Simulation summary

Task: estimate the harmonic transition-state theory on RPBE//rev-vdW-DF2 result for the reaction Ir(EtCp)(cod)* + O* → Ir(cyclo[C(CHCH3)CHCHCHCH])(cod)* + OH* on Ir(111) (cod: 1,5-cyclooctadiene) (remark: an adsorbate's ring lies on the surface, and has nearly left its metal).
Answer: log10 of the site-normalized backward rate constant in s⁻¹ at unit coverages, 300 °C -4.5